With optB86b-vdW, we obtain for HfZrB2 in Amm2 (remark: doubtful: it includes the strain energy of another functional's geometry) a ΔE$_{mix}$ vs. Cmcm HfB and Cmcm ZrB of 3.292 meV per atom.